Computed values

Formula, Space group, Functional, Theoretical least direct gap [eV]
Hf2TiO6, C2/c, HSE, 4.86
ruarsite (RuAsS), -, HSE, 1.94